Calculated properties

compound	symmetry	system	method	remark	result
Lu₃SnC	Pm3̄m, #221	after r2SCAN structural relaxation	r2SCAN + SOC	-	G/A (ballistic) across (001) 0.389 ×10¹⁵ S/m²; G/A (ballistic) across (110) 0.348 ×10¹⁵ S/m²; G/A (ballistic) across (111) 0.345 ×10¹⁵ S/m²
4H-silicon carbide	-	Au substitutional on C (AuC), 4H, C(h) site, q = +3	HSE06 hybrid DFT	from a small supercell, whose images affect the defect strongly	smallest eigenvalue of the on-site force-constant matrix of Au 15.9 eV/Å²; on-site force constant of Au along the intermediate principal axis 15.9 eV/Å²; maximum principal value of the onsite force-constant tensor Φ_ii of the gold atom 16.3 eV/Å²